DFT results

Within vdW-DF3-opt2, GaZn₂SrGe (Fmm2) is found to have a N(E) within ~0.4 eV of EF of 0.240 states/eV per atom.